1. SiCl2 adsorbate on a clean RuAl(110) substrate, molecular adsorption, coverage 1.00 nm⁻²: r²SCAN+rVV10 (remark: at best metastable, as a reacted form is lower in r2SCAN+rVV10) surface distortion energy 0.11 eV, E_def(adsorbate) 0.01 eV, interaction energy of the deformed adsorbate and surface -3.81 eV, change in nonlocal dispersion energy on adsorption -0.34 eV, change in zero-point energy upon adsorption 0.04 eV, ω_max of the adsorbate (harmonic) 515 cm-1
2. the gas-phase dissociation Ge(hmds)⁻ → Ge⁻ + hmds, hmds: bis(trimethylsilyl)amido: ωB97M-V//ωB97X-D3(BJ) (remark: not checked against measurements) dissociation energy (T = 0 K) 3.37 eV
3. the reactant complex of the gas-phase ligand exchange Ru(MeCp)2 + AlH3 → RuH(MeCp) + AlH2(MeCp), singlet: PW6B95-D3(BJ)//ωB97X-D3(BJ) (remark: not checked against measurements) enthalpy at 298 K with respect to the infinitely separated reactants -43.7 kJ mol⁻¹
4. reaction NiCp(NO)* → Ni(cyclo[CCHCHCHCH])(NO)* + H* on Si-terminated NiSi2(111): rev-vdW-DF2 (remark: this method puts whole depositions too far uphill) energy of reaction with all species adsorbed separately -0.26 eV
5. one Ga atom on free-standing monolayer 1H-WS2 with two S vacancies, one in each face and as close as they can be: HSE06+rVV10 on r²SCAN+rVV10 geometries (remark: not checked against measurements) activation energy for penetration of the sheet from the site where it lands 3.51 eV
6. the gas-phase reaction PH2(OH) → PH2 + OH: PBE0-D3(BJ) r(P-O), leaving ligand, reactant geometry 1.657 Å, total WMBO to the leaving ligand 0.85, relaxed force constant of the bond that breaks 416 N/m, net charge on the dissociating ligand in the undissociated reactant from Bader analysis -0.75 e, De to unrelaxed fragments 378 kJ mol⁻¹
7. monoclinic HfO2 (P21/c), C interstitial (C_i), total magnetic moment 0 μB for q = +4 and 1 μB for q = +3, metastable configuration at q = +3: HISS (remark: one charge is never the lowest (negative U); such values missed their lab check) vertical emission energy for radiative capture of an electron by the defect in charge state +4 0.28 eV, vertical absorption energy for exciting an electron from the defect at charge +3 to the conduction band 2.72 eV
8. O at the Σ9 (114)[1-10] symmetric tilt grain boundary in bcc Mo, one solute atom per 0.84 nm²: PBEsol (remark: only its sign in r2SCAN was checked against measurements) Rice-Wang strengthening energy per solute atom (positive = strengthening, negative = embrittling), solute in its most stable site on either fracture surface -1.69 eV
9. bare copper(111), reaction [C6H5S]* + HfCp(NMe2)3 → NMe2* + [C6H5S]Hf(C5H5)(NMe2)2 (HfCp(NMe2)3 = (cyclopentadienyl)tris(dimethylamido)hafnium) at a full inhibitor layer of benzenethiol (bound by PhSH → C6H5S* + ½ H2; 5.4 per nm²), in-plane cell area 1.48 nm², pressure of the gas 10 Pa: transition-state theory on r²SCAN+rVV10 (remark: not checked against measurements; a surface atom is drawn up, over an unknown barrier; with estimated vibrations) Arrhenius desorption energy E_des of the gaseous product, T = 250 °C 1.57 eV, log10 of the product desorption prefactor in s⁻¹ (250 °C) 18.2, log10[k_des(product) (s⁻¹)] at 250 °C 3.0
10. am-InGaZnO4 with a surface OH concentration of 6.9 per nm², surface Ga atom (bonded to 5 O; 4.4 Å below the adsorbate-free surface's top heavy atom) beside intact adsorbed AlMe2Cl, θ = 0.86 nm⁻²: r²SCAN on r²SCAN+rVV10 geometries (remark: one small patch, and a learned potential made the glass; the surface is metastable, as it has a lower form; a bond of the surface opens) Q_Bader of Ga (ground state) 1.92 e, Q_Bader of Ga (final state, incl. core-hole charge) 2.30 e
11. [Ga(H3SiO4)(H2O)5]²⁺(aq) ⇌ [Ga(H3SiO4)(OH)(H2O)4]⁺(aq) + H⁺(aq), ligand, in any protonation state: silicate: PBE0-D3(BJ)/SMD//B3LYP-D4 with no outer waters and a literature proton hydration energy (remark: the same calculation in ωB97M-V/SMD missed its lab check; the method's mean absolute error on like measurements is 4.1 log units) −log₁₀ Ka (T = 25 °C) 0.1
12. polar orthorhombic (Pca21) Hf0.5Zr0.5O2 with Sc on 12.5% of the cation sites and Nb on 12.5% of the cation sites, stress-free, one quasi-random Hf12Zr12Sc4Nb4O64 cell: PBEsol average low-frequency dielectric constant at constant strain 26.2, κ along the long axis a (static, fixed strain) 23.1, static dielectric constant along b at fixed strain 28.7, clamped static relative permittivity along the polar axis c 26.7